DFT results

Calculations on MnReAl (space group I4mm) with rSCAN (remark: doubtful: it includes the strain energy of another functional's geometry) yield an alloy formation enthalpy from the I4/mmm parent compounds Mn2Al and Re2Al of 3.206 meV atom⁻¹.